DFT results

[HSE06 + spin-orbit coupling] Ca3B2S6 in C2/c, electrons: absolute Seebeck coefficient S(T = 900 K) at doping level N = 1e+18 cm⁻³ = -753 μV K⁻¹, absolute Seebeck coefficient S(T = 900 K) at doping level N = 1e+19 cm⁻³ = -554 μV K⁻¹, absolute Seebeck coefficient S(T = 900 K) at doping level N = 1e+20 cm⁻³ = -356 μV K⁻¹, absolute Seebeck coefficient S(T = 900 K) at doping level N = 1e+21 cm⁻³ = -161 μV K⁻¹
[r2SCAN + spin-orbit coupling] ScSb3Te6 in R-3m, holes (remark: The undoped crystal's own electrons and holes change the coefficient by 10 μV/K or more up to 10¹⁸ per cm³ at 600 K and up to 10¹⁹ at 900 K, and the second set's often at heavier doping and lower temperature too. Those values, of which some even have their sign reversed, hang on the gap, and on giving electrons and holes the same relaxation time. r2SCAN usually makes a gap too narrow. HSE06 gives these bands a gap of 0.87 eV): absolute Seebeck coefficient S(T = 900 K) at doping level N = 1e+18 cm⁻³ = -8 μV K⁻¹, absolute Seebeck coefficient S(T = 900 K) at doping level N = 1e+19 cm⁻³ = 286 μV K⁻¹, absolute Seebeck coefficient S(T = 900 K) at doping level N = 1e+20 cm⁻³ = 308 μV K⁻¹, absolute Seebeck coefficient S(T = 900 K) at doping level N = 1e+21 cm⁻³ = 126 μV K⁻¹